With HISS, we obtain for Pt2B (#194) a theoretical E_gap of 0.00 eV.

With optB88-vdW, we obtain for CaIn2Ge2 (#164) a density of electronic states g(E) within roughly 0.2 eV on either side of the Fermi level of 0.156 states/eV per atom.

Calculations on AgCu2SbTe4 (#121) with r²SCAN yield a volume per atom of 29.5 Å³ per atom.

With PBEsol, we obtain for AgCu2InS4 (#121) a bulk resistivity at room temperature of 36.8 uOhm cm.

With PBEsol, we obtain for Hg2STe (#160) a lowest optical phonon frequency at Γ (imaginary shown as negative) of 16.35 1/cm.

Calculations on Zn2SnSe4 (#82) (at 3 GPa) with MACE-MPA-0 (machine-learned potential) yield a volume per atom of 24.8 Å³ per atom.

With PBEsol, we obtain for ZrTe2 (C2/m) a θ_D^el of 220.3 K.

Calculations on Cd4HgSe2Te3 (#44) with HSE06 yield a calculated density of 6.051 g/cm3, a mean nearest-neighbour distance of 2.757 Å, a unit-cell parameter a of 4.532 Å, a b of 4.533 Å, a c-axis lattice parameter of 31.82 Å and a mean Hg-site bond distance (CN = 4) of 2.825 Å.

Calculations on Bi2Ga2AlSb5 (#160) (on the lattice of In2Ga2AlSb5) with PET-OMAD-S (machine-learned potential) (remark: without LO-TO splitting) yield a highest phonon wavenumber at q = 0 (without LO–TO splitting) of 309 1/cm.

With PBEsol, we obtain for Sr3OS2 (#164) a static dielectric constant of 17.0.

With r²SCAN, we obtain for CdTiTeO6 (#149) a m_e* of 0.52 m₀.

With PET-OMat-S (machine-learned potential), we obtain for YPd4Ag (#216) an arithmetic mean of the Voigt and Reuss shear moduli of 45.30 GPa, a Hill Young's modulus E_H of 120.9 GPa, a C11 of 169.3 GPa, a C12 of 98.53 GPa, a C44 of 53.43 GPa and a Hill-averaged Poisson ratio of 0.335.

Calculations on WVSi4 (#129) with PET-OMat-S (machine-learned potential) yield a C44 of 175.3 GPa, a Hill-averaged Poisson ratio of 0.200, a speed of sound (longitudinal, polycrystalline) of 7.239 km s⁻¹, a polycrystalline transverse sound velocity of 4.433 km s⁻¹ and a θ_D^el of 615.0 K.

Calculations on YNbN2 (P63/mmc) with HSE06 (remark: without LO-TO splitting) yield a highest phonon wavenumber at q = 0 (without LO–TO splitting) of 695 1/cm.

With HSE06, we obtain for CaTl2Te4 (Cccm) (on the lattice of CaIn2Te4) a theoretical E_gap of 0.27 eV.

Calculations on MgCdSi2Sb4 (#82) with r²SCAN (remark: doubtful) yield a m_e* of 0.19 m₀.